Calculated properties

- FrCs2K3Br6 (C2/m): DFT (r2SCAN) atomic volume 42.6 Å^3/atom
- Na2H4O2BrI (Pmm2, No. 25): DFT-PBEsol atomic volume 17.1 Å^3/atom
- GeSi3 (R-3, No. 148): Tersoff (force field) atomic volume 19.0 Å^3/atom
- Ca2ZnAuN (P4/mmm, No. 123): DFT (r2SCAN) atomic volume 18.9 Å^3/atom
- TaGa2Co (F222, No. 22): hybrid DFT (HSE06) atomic volume 14.2 Å^3/atom
- KIrS2 (P-3m1, No. 164): PBEsol0 atomic volume 19.7 Å^3/atom
- MgCu2Zn (P4/mmm, No. 123): TM atomic volume 13.3 Å^3/atom
- Li3PTeSe3 (Cm, No. 8): PET-MAD-S 1.6+D3(BJ) (machine-learned potential) atomic volume 23.6 Å^3/atom